DFT results

formula & system & theory & remark & result \\
\hline
reaction AlH(CH3)2* → Al(CH3)2* + H* on Al-terminated RuAl(100) precovered with 1.9 dmbd per nm² & 1.61 nm² cell, dmbd: 2,3-dimethylbutadiene & RPBE//rev-vdW-DF2 & - & reaction barrier measured from the adsorbed reactant 1.31 eV; transition-state energy relative to the gas-phase reactant 0.61 eV \\
the reactant complex of the gas-phase silylation MoCl4 + Si2Cl6 → Mo(SiCl3)Cl3 + SiCl4 & triplet & PW6B95-D3(BJ)//ωB97X-D3(BJ) & not checked against measurements & relative enthalpy at 298 K (vs. separated reactants) -13.4 kJ/mol \\
Q³ α-cristobalite SiO$_{2}$(101) surface (4.9 SiOH nm⁻²) & band of the antisymmetric C-H stretch of CH3 bonded to N (the lower in wavenumber of 2 such; 6 modes per cell) at the reacting site after the step Hf-O-H* + Hf(NMe2)4 → Hf-O-Hf(NMe2)3* + HNMe2 (earlier: HfCl4 binds at O-H and loses Cl as HCl, then H2O replaces the grafted group's Cl with OH, releasing HCl (three times)), supercell cross-section 1.6 nm² & rev-vdW-DF2 & the product may have lower forms & avg. bond length (stretching bonds) 1.110 Å \\
near-interface O dangling-bond defect (O bonded to two Hf) with additional H in a-HfO$_{2}$/monolayer WS$_{2}$ & 1.4 angstroms inside the HfO$_{2}$ (amorphous) from interface 2 & HISS & one site in one model; shallow levels aren't counted; a lower structure may be missing & thermodynamically stable charge state over the entire 1L-WS$_{2}$ band gap 0.00 e \\